Simulation summary

compound  space group  case  theory  result
YAl$_3$N$_4$  Cm, monoclinic  W$_{Al}$, atomically ordered alloy, substitution at the 2a Wyckoff site, 4 neighbouring N atoms, average site–N distance 1.96 Å  HSE06 hybrid DFT  d$_{min}$(W–N), q = +3 1.85 angstrom; magnitude of the W displacement from its lattice site for defect charge +3 0.08 angstrom; d$_{min}$(W–N), q = +2 1.86 angstrom; magnitude of the W displacement from its lattice site for defect charge +2 0.05 angstrom; d$_{min}$(W–N), q = +1 1.94 angstrom; magnitude of the W displacement from its lattice site for defect charge +1 0.15 angstrom
h-BN  -  W$_{i}$  r²SCAN+rVV10  d$_{min}$(W–N), q = +3 2.26 angstrom; d$_{min}$(W–N), q = +2 2.26 angstrom; d$_{min}$(W–N), q = +1 2.29 angstrom; d$_{min}$(W–B), q = 0 2.31 angstrom